First-principles data

Task: estimate the r2SCAN+rVV10 result for AgMnNaTe2 in P3m1.
Answer: average electron effective mass 1.60 m0

Task: estimate the r2SCAN+SOC result for AlCu2InTe4 in I-42m.
Answer: SO split-off energy 0.48 eV, valence-band spin splitting 0.00 meV, conduction band spin-splitting energy 15 meV and conduction-band spin-splitting coefficient α 0.48 eV Å

Task: estimate the r2SCAN+rVV10 result for LaS4TiTl in P21/m.
Answer: calculated direct band gap with SOC 2.46 eV

Task: estimate the r2SCAN+U+rVV10 result for Br8MnSr3 in C222.
Answer: formation energy -2.0 eV atom⁻¹

Task: estimate the r2SCAN+rVV10 result for CoNbTe5 in Cmcm.
Answer: Im ε_inter at ħω = 0.5 eV 34, Im ε_inter at ħω = 0.75 eV 23, Im ε_inter at ħω = 1 eV 22, Im ε_inter at ħω = 1.25 eV 17, Im ε_inter at ħω = 1.5 eV 14 and Im ε_inter at ħω = 2 eV 15

Task: estimate the r2SCAN+rVV10 result for C13H13ClN2OS in P-1.
Answer: n(N 2p) per atom summed over filled states 3.5, barycentre of the filled part of the N 2p band referenced to the valence band edge E_v -5.92 eV, n(S 3p) per atom summed over filled states 4.4, barycentre of the filled part of the S 3p band referenced to the valence band edge E_v -1.28 eV, n(Cl 3p) per atom summed over filled states 5.1 and barycentre of the filled part of the Cl 3p band referenced to the valence band edge E_v -3.31 eV

Task: estimate the r2SCAN+U result for FeO12P3SrTi in R3c.
Answer: total magnetic moment per atom 0.0 μ_B/atom

Q: What does r2SCAN give for BaMg11Zn in C2/m?
A: The Im ε_inter at ħω = 0.5 eV is 133, the Im ε_inter at ħω = 0.75 eV is 81, the Im ε_inter at ħω = 1 eV is 54, the Im ε_inter at ħω = 1.25 eV is 50, the Im ε_inter at ħω = 1.5 eV is 37 and the Im ε_inter at ħω = 2 eV is 16.

Q: What does r2SCAN give for Co2Sn3 in C2/c?
A: The elastic constant C46 is -6.0 GPa.

Q: What does r2SCAN+U give for CrLaO4 in P21/c?
A: The average electron effective mass is 4.90 m0.

Q: What does r2SCAN give for AmNaO6Ra2 in Fm-3m?
A: The formation energy is -2.4 eV atom⁻¹.

Q: What does r2SCAN give for ilmenite-type MgO3Si?
A: The V_zz at the O nucleus is -5.97 ×10²¹ V/m², the electric field gradient asymmetry η at the oxygen nucleus is 0.74, the O quadrupolar coupling magnitude is 3.69 MHz and the frequency of the uppermost O NQR line is 1.02 MHz.